DFT results

When a Pca2_1 HfO2 (101) slab in vacuum (8 cation layers) (c as polar axis, peroxo groups on both surfaces from 3 additional O per 36 Å² on each) is calculated with r2SCAN+rVV10 (remark: not checked against measurements), the E(parent bulk) − E(monoclinic P21/c bulk) is 44.8 meV per cation.
We ran r2SCAN+rVV10 on a free-standing (101) film of 2 cation layers cut from tetragonal (P42/nmc) ZrO2 (indexed on a 3.6 × 3.6 × 5.2 Å cell, with 4 × (O replaced by 2 F) on each face per 45 Å² cell) (remark: not checked against measurements) and found that its E(parent bulk) − E(monoclinic P21/c bulk) is 60.9 meV per cation.